DFT-r2SCAN gives Ni6GaSi in P4/mmm a shortest Ni–Ni distance of 2.44 Å, a Ni–Si nearest-neighbor distance of 2.44 Å and a Ni–Ga nearest-neighbor distance of 2.48 Å.
DFT-r2SCAN gives Pd$_{4}$MoV in P4/mmm, no. 123 a calculated VBM–CBM gap of 0.0 eV.